DFT results

## ordered Ca2Cu2Te0.5S0.5Se2 [P-1, #2]
MS2 results
remark: doubtful: it includes the strain energy of another functional's geometry
formation energy: -1.09 eV/atom

## RuAgCsCl6 [P312, #149]
PBEsol results
formation energy: -0.88 eV/atom

## BiTiBaNaO6 [F-43m, #216], -0.5% biaxial strain parallel to (001)
HSE06 results
volume: 13.0 Å³/atom

## BaSrHgPb [F-43m]
PBEsol results
formation energy: -0.63 eV/atom

## Pt2NbSe4STe [Cm, #8]
r2SCAN results
volume: 23.0 Å³/atom

## Fe5Mn2Ti [I4/mmm, #139]
PBEsol results
remark: doubtful: it relaxed to a cell whose proportions differ from the given one's by over 8%; without LO-TO splitting
highest zone-center phonon: 324 cm-1

## CaGe4O9 [C2]
rigid-ion Morse (force field) results
volume: 12.8 Å³/atom

## Al2Sr3O6 [I4/mmm, #139]
rigid-ion Morse (force field) results
elastic constant C44: 51.04 GPa
Poisson's ratio (Hill average): 0.364
longitudinal speed of sound in a polycrystal: 5.926 km/s
transverse speed of sound in a polycrystal: 2.739 km/s
elastic Debye temperature: 390.1 K